Computed values

We ran TASK on As-vacancy defect near the interface between Al₂O₃ and In₀.₅Ga₀.₅As(110) (0.6 Å into the In0.5Ga0.5As from interface 1, the upper (110) face of In0.5Ga0.5As against Al2O3, at a site bonded to 1 Al + 2 Ga + 1 In) (remark: one site in one model; includes a wider rearrangement of the stack; not converged with the cell's size; the same calculation in HSE06 missed its lab check) and found that its transition level above valence band of In0.5Ga0.5As (+1/-1) is 0.30 eV.